NaEuPS4 in P21/m by r2SCAN shifted to the HSE06 gap -> refractive index at 589 nm at 30° to the c axis 2.17, refractive index n_b at 589 nm 2.31, n(589 nm) at 15° from the a axis 2.32